Computed values

When Rb₄Ce₃YSe₈ in R3̄m is calculated with r²SCAN+rVV10, the minimum Y–Se interatomic distance is 2.91 Å, the minimum Ce–Se interatomic distance is 2.98 Å and the minimum Rb–Se interatomic distance is 3.42 Å.
When TmMg₂ in P6₃/mmc is calculated with r2SCAN meta-GGA, the per-atom electron population of the occupied Tm(5d) states is 2.4 and the occupied Tm 5d band center relative to the Fermi level is -1.24 eV.
We ran r²SCAN+U+rVV10 on CsMn₂GeI₈ in C2/m and found that its abs(CQ) for Mn is 23.9 MHz, its highest-frequency Mn NQR line is 6.79 MHz, its electric field gradient Vzz at Ge is -1.35 ×10²¹ V/m², its Ge quadrupolar asymmetry parameter ηQ is 0.09, its abs(CQ) for Ge is 6.39 MHz and its highest-frequency Ge NQR line is 1.06 MHz.
We ran HSE06 hybrid DFT on C₁₃H₁₅N₂O₅PS in P1̄ and found that its theoretical minimum vertical gap between the valence and conduction bands is 4.09 eV and its bandgap calculated with spin–orbit coupling (SOC) is 3.95 eV.
When K2Pu2O7 in C2/c is calculated with r2SCAN meta-GGA, the electron effective mass m* is 4.20 m_e.
When Hf₅Si₃N in P6₃/mcm is calculated with r2SCAN meta-GGA, the minimum Hf–N interatomic distance is 2.30 Å and the minimum Hf–Si interatomic distance is 2.74 Å.
We ran r2SCAN meta-GGA on PdPt₈B₅ in C2/m and found that its electric field gradient Vzz at Pd is 5.21 ×10²¹ V/m², its Pd quadrupolar asymmetry parameter ηQ is 0.73, its abs(CQ) for Pd is 83.2 MHz and its highest-frequency Pd NQR line is 23.0 MHz.
When Fe2Pt5Ge in Pbam is calculated with r2SCAN meta-GGA, the absolute local spin moment on Fe including SOC is 3.38 Bohr magnetons.